Computed values

Crystal & Symmetry & Functional & Remark & Result \\
\hline
K2YbI4 & I4/mmm & r2SCAN+rVV10 & - & E$_{hull}$ 92 meV/atom; energy of cohesion 3.04 eV per atom; density 3.95 g/cc; formation energy per atom including spin-orbit coupling -1.594 eV per atom \\
Pd$_{2}$InBi & Pbcm, #57 & r²SCAN & - & bare conduction-electron plasma energy E$_{p}$ 4.72 eV; smallest eigenvalue of the unscreened plasma frequency tensor 4.45 eV; lowest plasmon excitation energy 9.08 eV; −ε′/ε″ (633 nm) 0.91; α$_{s}$ (opaque sample) 28 %; visible light transmittance of a 10 nm film 30 % \\
Ag$_{2}$MnGeS$_{4}$ & I-4, #82 & r²SCAN & - & energy separation to the next valence band of the same spin 0.00 eV \\
(O2)ZrF5 & Cmmm & r2SCAN+rVV10 & - & net magnetic moment μ 0.12 Bohr magnetons per atom \\
K$_{2}$ZnCr$_{4}$O$_{14}$·2H$_{2}$O & P-1, #2 & r²SCAN & - & average Bader charge of K 0.91 e; average Bader charge of Zn 1.48 e; average Bader charge of Cr 2.19 e; average Bader charge of O -0.91 e; average Bader charge of H 0.63 e \\
ZrAuGe$_{2}$ & I4/mmm, #139 & r²SCAN & - & density of states at the Fermi energy including spin-orbit interaction 0.48 per eV per atom \\
Y2ScRhGa3Sn2 & Amm2 & r²SCAN & - & cell volume per atom 21.0 Å3/atom \\
Co$_{6}$IrPt & P-6m2, #187 & r²SCAN & - & 3d orbital population per Co atom (occupied states) 7.7; Co 3d-band center vs. E$_{F}$ (occupied states) -2.70 eV; 5d orbital population per Ir atom (occupied states) 8.1; Ir 5d-band center vs. E$_{F}$ (occupied states) -3.20 eV; 5d orbital population per Pt atom (occupied states) 9.0; Pt 5d-band center vs. E$_{F}$ (occupied states) -4.10 eV \\
Sc3ZrNi2 & Pmc21 & r²SCAN & - & imaginary part of the interband dielectric function at 0.5 eV 56; imaginary part of the interband dielectric function at 0.75 eV 32; imaginary part of the interband dielectric function at 1 eV 24; imaginary part of the interband dielectric function at 1.25 eV 22; imaginary part of the interband dielectric function at 1.5 eV 21; imaginary part of the interband dielectric function at 2 eV 19 \\
BaAcPSe & R3m & r²SCAN & - & r2SCAN band gap without spin-orbit coupling 1.27 eV \\
Y$_{3}$ScZn$_{4}$ & R-3m, #166 & r²SCAN & - & volume-specific absorption cross-section σ$_{abs}$/V of a small sphere in H₂O (400–700 nm) 16 μm²/μm³; volume-specific absorption cross-section σ$_{abs}$/V of a small sphere in H₂O (700–1350 nm) 6.6 μm²/μm³ \\
CuPdS$_{2}$ & Pmna, #53 & r²SCAN & - & heat of formation -0.34 eV per atom \\
Mg4In & I4/m & r²SCAN & metallic, and in good metals electrons carry most of the heat & ratio of bulk modulus to shear modulus 2.01; longitudinal sound velocity v$_{L}$ 4.78 km/s; transverse elastic wave velocity v$_{t}$ 2.61 km/s; Debye sound velocity v$_{D}$ 2.91 km/s; Θ$_{D}$ 307 K; minimum phonon thermal conductivity 0.70 W/(m·K) \\
ScPdZn$_{3}$ & Pm-3m, #221 & r²SCAN & - & heat of formation -0.49 eV per atom \\
AgAuTeS$_{3}$ & P2$_{1}$/m, #11 & r²SCAN & - & silver 4d density of states at the Fermi energy per eV per silver atom 0.006; gold 5d density of states at the Fermi energy per eV per gold atom 0.004; tellurium 5s density of states at the Fermi energy per eV per tellurium atom 0.00; tellurium 5p density of states at the Fermi energy per eV per tellurium atom 0.023; sulfur 3p density of states at the Fermi energy per eV per sulfur atom 0.011 \\
MnPtCu$_{2}$ & P4/mmm, #123 & r²SCAN & - & Bader volume averaged over Mn sites 10.5 Å³; Bader volume averaged over Pt sites 19.1 Å³; Bader volume averaged over Cu sites 11.7 Å³ \\